Calculated properties

Crystal & Space group & System & Functional & Remark & Substitutional energy [eV] \\
\hline
A15 Mo3Ir & - & Bi on the Mo site (Bi_Mo), sublattice concentration 1/24 & hybrid DFT (HSE06) & doubtful: it includes the strain energy of another functional's geometry & 2.11 \\
Ga8P5As3 & P1, No. 1 & Ge on the As site (Ge_As) (site 3 of 3), sublattice concentration 1/6 & hybrid DFT (HSE06) & doubtful: it includes the strain energy of another functional's geometry & 1.75 \\
CsMg2Cd2As3 & Pmmm, No. 47 & Al on the Cd site (Al_Cd), sublattice concentration 1/8 & r²SCAN+D4 & doubtful & 0.22 \\
Ti2Ni9Sb & P4/mmm, No. 123 & Si on the Sb site (Si_Sb), sublattice concentration 1/4 & DFT (r2SCAN) & - & -1.27 \\
Mo3RuCo2Si3 & P3m1, No. 156 & Ni on the Si site (Ni_Si) (next to 3 Co, 3 Mo, 1 Ru and 3 Si), sublattice concentration 1/12 & hybrid DFT (HSE06) & doubtful: the cells may differ in a second way, such as a distortion that only some of them made, so their differences needn't come from the stated change & 2.28 \\
tetragonal tungstia & P4/ncc, No. 130 & Ag on the W site (Ag_W), sublattice concentration 1/8 & hybrid DFT (HSE06) & doubtful: the cell isn't fully relaxed & 16.37 \\
La2ScZn3Ga4 & C222 & Au substituting for Zn (4-fold site), 1 in 9 & r²SCAN+SOC & doubtful: it includes the strain energy of another functional's geometry & -0.84 \\
magnesium metasilicate perovskite & - & Se on the O site (Se_O) (4-fold site), sublattice concentration 1/24 & PBEsol+D3(BJ) & doubtful: it includes the strain energy of another functional's geometry & 8.45 \\
SrCuAs & I4_1md, No. 109 & Ag on the Sr site (Ag_Sr), sublattice concentration 1/10 & r²SCAN+SOC & doubtful: it includes the strain energy of another functional's geometry & 3.40 \\
SrCaS2O8 & P-3m1, No. 164 & N on the O site (N_O) (1-fold site), sublattice concentration 1/24 & DFT (PBEsol) & - & 5.25 \\
HfTiIr4Zn2 & P4/mmm, No. 123 & Zr on the Ti site (Zr_Ti), sublattice concentration 1/4 & hybrid DFT (HSE06) & doubtful: it includes the strain energy of another functional's geometry & 0.30 \\
MgCu2Zn4 & I4/mmm & Mn substituting for Mg, 1 in 4 & r²SCAN+rVV10 & - & 0.06 \\
Rb2PtBr2I4 & I4/mmm & S substituting for Br, 1 in 8 & SevenNet-0 (machine-learned potential) & - & 1.42 \\
W3MoS2Te6 & Pmm2, No. 25 & Nb on the W site (Nb_W) (site 3 of 3), sublattice concentration 1/6 & rVV10 & - & -1.01 \\
Sn4Ge4S3Se5 & Pm, No. 6 & Cl on the Se site (Cl_Se) (site 4 of 5), sublattice concentration 1/10 & hybrid DFT (HSE06) & doubtful: it includes the strain energy of another functional's geometry & 0.43 \\
NbAu2 & P6/mmm, No. 191 & Ag on the Nb site (Ag_Nb), sublattice concentration 1/9 & DFT (r2SCAN) & doubtful & 1.22 \\
rocksalt gallium mononitride & Fm-3m, No. 225 & vanadium on the Ga site, sublattice concentration 1/16 & PET-OMat-S (machine-learned potential) & - & -0.80 \\
Sr2Pt4Ga3Bi & C222, No. 21 & Sn on the Ga site (Sn_Ga) (4-fold site), sublattice concentration 1/9 & DFT (PBEsol) & - & 0.04 \\
Nb4ZnC2P & P-6m2, No. 187 & Au on the Zn site (Au_Zn), sublattice concentration 1/4 & DFT (PBEsol) & - & -0.20 \\
Hf2Si & I4/mcm & Ag substituting for Hf, 1 in 16 & r²SCAN+SOC & doubtful: it includes the strain energy of another functional's geometry & 2.67 \\
calcium fluorotitanate & C2/m, No. 12 & Sr on the Ca site (Sr_Ca), sublattice concentration 1/4 & DFT (PBEsol) & - & 0.12 \\
SnSiGe2 & Amm2, No. 38 & Sb on the Si site (Sb_Si), sublattice concentration 1/8 & r²SCAN+rVV10 & doubtful & 0.62 \\
BaAgGaGe2 & I-4m2, No. 119 & Pb on the Ga site (Pb_Ga), sublattice concentration 1/5 & BEEF-vdW & - & 0.60 \\
eulytite (bismuth orthosilicate) & - & Be on the Si site (Be_Si), sublattice concentration 1/6 & N12 & doubtful: it includes the strain energy of another functional's geometry & 5.93 \\
c-Zr3N4 & I-43d & In substituting for Zr, 1 in 12 & DFT-LDA & doubtful: it includes the strain energy of another functional's geometry & 6.17 \\
Y2PdSe & R-3m, No. 166 & Cl on the Se site (Cl_Se), sublattice concentration 1/7 & MS1 & doubtful: it includes the strain energy of another functional's geometry & 0.34 \\
Pt5S2Se6Te2 & P1, No. 1 & Sb on the Te site (Sb_Te) (site 1 of 2), sublattice concentration 1/4 & HSE06+D3(BJ) & - & 0.01 \\
Sn2Si5 & C2/m, No. 12 & P on the Si site (P_Si) (site 2 of 5), sublattice concentration 1/30 & DFT (PBEsol) & - & 0.35 \\
Mo3VSeTe7 & P3m1, No. 156 & Sb on the Te site (Sb_Te) (site 6 of 7), sublattice concentration 1/21 & r²SCAN+rVV10 & - & 1.18 \\
Y6Zn5Sn & C2/m & Ni substituting for Zn (site 2 of 3), 1 in 10 & hybrid DFT (HSE06) & - & 0.20 \\
Mg4Ag3In & P4/mmm & Tl substituting for In, 1 in 4 & DFT-LDA & doubtful: it includes the strain energy of another functional's geometry & 0.10 \\
CsCl-type CoSi & Pm-3m & Cu substituting for Si, 1 in 16 & DFT (PBEsol) & - & -0.10 \\